According to r2SCAN ΔSCF on r2SCAN+rVV10 geometries, a surface Zn atom (bonded to 4 O, and to F of the adsorbate; 1.0 Å below the adsorbate-free surface's top heavy atom) beside reacted NF3 (split into NO (with O from the slab, on O) and 3 × F (on Zn)) on hydroxylated wurtzite ZnO(0001) (5.6 bridging OH/nm²) (coverage = 0.92/nm2) (remark: its lab check passed, but had no case like this; the slab has an unscreened polarization field; other products may be lower) has a final-state (screening) part of the Zn 2p3/2 shift (relative to the substrate's own line) of 0.62 eV.